First-principles data

Task: estimate the DFT-HSE06 result for C on O's site in monoclinic ZrO2 (P21/c) (charge +3, spin 1/2, on the O site with 3 Zr at a mean 2.09 Å, about C1 symmetry, nucleus: Zr with 6 O at 2.03 to 2.32 Å and 1 C at 2.48 Å, 2.48 Å from the atom with the most spin) (remark: the isotropic part is numerically unsure by about 3 MHz; the isotropic part lacks core polarization).
Answer: ⁹¹Zr isotropic hyperfine coupling constant -40.4 MHz

Task: estimate the r2SCAN+rVV10 result for a rearranged form of amorphous SiO2 with OH, after replacing 1.4 OH per nm² by F (1.45 nm² cell) (remark: one patch of a glass that a learned potential made).
Answer: broken back-bond count per simulation cell 0.0

Q: What does HSE06+rVV10 on r2SCAN+rVV10 geometries give for one Sb atom on substrate-free monolayer 1H-MoS2 with one vacant Mo site (adsorption site, 80-atom periodic sheet)?
A: The HOMO level, with the atom-side vacuum level as zero is -5.73 eV and the absolute LUMO level on the vacuum scale, atom side is -4.70 eV.

Q: What does LAK on r2SCAN geometries give for an O atom (bonded to 2 In and 2 Zn; 2.97 Å from the defect) at an O vacancy holding two H (charge 0; as two H on metals; the missing O was bonded to 2 In and 1 Ga; nearest metals Ga at 1.8 Å, In at 2.3 Å, Zn at 2.8 Å, In at 2.9 Å and Zn at 3.5 Å) in InGaZnO4 (amorphous, quench rate = 270 K/ps) (remark: such values missed their lab check; a learned potential made the glass; includes a lasting rearrangement of the glass)?
A: The ¹⁷O quadrupole coupling constant (C_Q) is -1.79 MHz.